## WTa$_{3}$SeTe$_{7}$ [Pm]
rev-vdW-DF2 results
volume: 26 A^3/atom

## ordered InP$_{0.5}$As$_{0.5}$ [Pm]
PET-OMAD-S (machine-learned potential) results
volume: 27 A^3/atom

## TiTaSi4 [Amm2], +1.5% biaxial strain in the (001) plane
LDA results
density of states N(E) averaged over approximately E$_{F}$ ± 0.2 eV: 0.422 states/eV per atom
total energy per atom referenced to zero strain: 6.495 meV atom⁻¹
mean biaxial stress (tension positive): 4.780 GPa

## ordered MnPS$_{1.5}$Se$_{1.5}$ [R3]
r²SCAN+rVV10 results
ΔE$_{f}$: -0.6 eV atom⁻¹

## Fe (iron) [Fm$\bar{3}$m], (110) plane strained biaxially by +4.5%, remaining dimensions unchanged
PBE results
remark: doubtful
total energy per atom referenced to zero strain: 14.93 meV atom⁻¹
mean biaxial stress (tension positive): -7.927 GPa

## ordered MnZr$_{0.5}$Ti$_{0.5}$O$_{3}$ [R3], (0001) plane strained biaxially by +1.2%
mBJ results
remark: not the ground state
largest atomic spin magnetic moment: 4.587 μB

## HfGeSi$_{2}$O$_{8}$ [I$\bar{4}$m2]
SevenNet-0+D3(BJ) (machine-learned potential) results
remark: without LO-TO splitting
maximum zone-center phonon frequency (no LO-TO splitting): 1049 1/cm

## W [Im-3m]
AM05 results
C$_{44}$: 154.6 GPa
ν$_{H}$: 0.293
v$_{L}$ (polycrystal): 5.323 km/s
polycrystalline shear wave velocity: 2.878 km/s
Debye temperature from elastic constants: 382.1 K
observed: C44 152.7 GPa (single crystal, 293 K, ultrasonic), Poisson's ratio 0.27 (polycrystal, 298 K), longitudinal speed of sound 5.22 km/s (ultrasonic), transverse speed of sound 2.89 km/s (ultrasonic), Debye temperature 383 K (calorimetric, limit T to 0 K)

## WZ aluminum arsenide, lattice parameters set to GaAs values
r2SCAN results
conduction-band effective mass: 0.31 mₑ
observed: unstrained AlAs (zincblende, F-43m): electron mass 0.35 m_e (X minimum)

## Ru2RhNiAl4 [R-3m], -2% uniaxial strain along [0001]
PBEsol results
density of states N(E) averaged over approximately E$_{F}$ ± 0.2 eV: 0.191 states/eV per atom

## hexagonal yttrium disilicide, lattice parameters set to YGa$_{2}$ values
PET-MAD-S 1.6 (machine-learned potential) results
C$_{44}$: 21.72 GPa
ν$_{H}$: 0.399

## HfZrFe2Al2 [P-62m]
PBEsol results
volume: 15 A^3/atom

## ordered Ge$_{0.3}$Si$_{0.7}$ [Imm2], (001) plane strained biaxially by -1.5%
r2SCAN results
volume: 20 A^3/atom

## ZrNb5CN5 [P4mm], -0.8% uniaxial strain along [001]
MACE-MPA-0 (machine-learned potential) results
total energy per atom referenced to zero strain: 0.772 meV atom⁻¹
longitudinal stress in uniaxial tension (+) or compression (−): -2.815 GPa

## GeBi2S2Te2 [Imm2]
PBEsol results
volume: 29 A^3/atom

## ordered Sn$_{0.25}$Si$_{0.25}$Ge$_{0.5}$ [R3m]
r2SCAN results
ΔE$_{f}$: 0.1 eV atom⁻¹

## FeB-type titanium monosilicide, +1% strain applied along the [100] axis
PBE results
volume: 15 A^3/atom

## ordered Sc$_{2}$Se$_{1.5}$Te$_{1.5}$ [C2/m]
rev-vdW-DF2 results
average distance from the Sc site to its 6 nearest neighbors: 2.832 angstrom

## ordered In$_{0.25}$Ga$_{0.75}$As [Amm2]
PBEsol results
cell length a: 4.079 angstrom
b lattice parameter: 8.174 angstrom
lattice parameter c: 11.56 angstrom
crystallographic density D$_{x}$: 5.374 g/cc
mean nearest-neighbour (NN) spacing: 2.475 angstrom

## ordered In$_{0.25}$Ga$_{0.75}$As$_{0.5}$Sb$_{0.5}$ [Amm2], (010) plane strained biaxially by +3%
PET-OMat-S (machine-learned potential) results
volume: 30 A^3/atom

## KCo2Mg9 [P6/mmm]
MACE-MPA-0 (machine-learned potential) results
C$_{44}$: 27.25 GPa
ν$_{H}$: 0.284
v$_{L}$ (polycrystal): 4.317 km/s
polycrystalline shear wave velocity: 2.370 km/s
Debye temperature from elastic constants: 273.4 K

## TiNb2N3 [C2/m]
PBE results
remark: doubtful: it includes the strain energy of another functional's geometry
ΔE$_{f}$: -1.4 eV atom⁻¹

## ordered MgS$_{0.25}$Se$_{0.25}$Te$_{0.5}$ [P3m1]
mBJ results
theoretical minimum direct band gap: 2.899 eV

## ZnAl2 [P-3m1]
r2SCAN results
density of states N(E) averaged over approximately E$_{F}$ ± 0.2 eV: 0.327 states/eV per atom
avg. Fermi velocity v$_{F}$: 13.29 10⁵ m/s